DFT results

GaAl4 intermetallic (space group #12) by MACE-MPA-0 (machine-learned potential) (remark: without LO-TO splitting) -> ω_max(Γ) 253 1/cm